With LAK on r2SCAN geometries, we obtain for an O atom (bonded to 2 Ga and 1 Zn; 3.93 Å from the defect) at interstitial H (charge -1; as a hydroxyl; nearest metals Ga at 2.2 Å, Ga at 2.2 Å, Zn at 2.4 Å, Ga at 2.9 Å and Ga at 3.1 Å) in amorphous Ga-Zn oxide (Ga:Zn = 2:1) (remark: such values missed their lab check; a learned potential made the glass; metals trap two of the electrons) a C_Q (e²qQ/h) of ¹⁷O of 5.53 MHz.

Calculations on an O atom (bonded to 1 In, 1 Ga and 1 Zn; 3.60 Å from the defect) at interstitial H (charge +1; as a hydroxyl; nearest metals Zn at 2.4 Å, Ga at 2.5 Å, In at 2.6 Å, In at 2.8 Å and In at 2.9 Å) in amorphous phase of In-Ga-Zn-O with 4:1:1 cation stoichiometry with LAK on r2SCAN geometries (remark: such values missed their lab check; a learned potential made the glass) yield a C_Q (e²qQ/h) of ¹⁷O of 5.47 MHz.